First-principles data

HSEsol gives the (010) face of ScInN$_{2}$ (#12) (film 8.0 angstroms in thickness) a calculated smallest direct gap of 0.622 eV.

PBE predicts that a neutral O vacancy (next to 3 Sc and 1 Zn) in ScZnGaO$_{4}$ (#160) (relative to the pure elements, supercell of 28 atoms) (remark: doubtful: it includes the strain energy of another functional's geometry) has a formation energy of 5.03 eV.

PBEsol predicts that rock-salt TlBr (#225) has a calculated band gap of 1.78 eV. In experiments on TlBr (CsCl type, Pm-3m), the band gap is 2.68 eV (indirect).

PBEsol predicts that SnGe$_{5}$Si$_{10}$ (#1) has a density of 3.647 g/cm³, a mean distance to the nearest neighbour of 2.380 Å, a lattice constant a of 6.830 Å, a lattice constant b of 7.887 Å, a lattice constant c of 7.887 Å and a mean distance from Sn to its 4 nearest neighbours of 2.542 Å.

LDA predicts that a Sb-on-Ta substitution in TaNbN (#157) (16.7% Sb-doped) has a density of states within about 0.4 eV of the Fermi level of 0.406 states/eV per atom.

PBE gives the (10-10) surface of wurtzite GaSb (P63mc) (15.2 Å film) a surface energy of 0.37 J/m2.

PBEsol gives alpha-quartz GeO$_{2}$ a density of 4.251 g/cm³, a lattice constant a of 4.987 Å and a lattice constant c of 5.691 Å. As measured, it has a density of 4.25 g/cm³ (hexagonal, 298 K) and a = 4.99, c = 5.65 Å (α, quartz type (C8)).

PBE predicts that a (0001) film of Pt2Rh (about 14 Å thick ({111} on the underlying cubic axes), with Ni for the outermost Pt) has a mean distance to the nearest neighbour of 2.613 Å, a height between the outermost atoms of 10.80 Å and a distance from a replaced site to the nearest atom of the rest of the film of 2.532 Å.